We ran GGA-PBEsol on $\mathrm{Pt_{Y}}^{×}$ in YRhPtSi$_{2}$ (P4/nmm) (40-atom supercell, elemental reference states) and found that its formation enthalpy is 3.79 eV.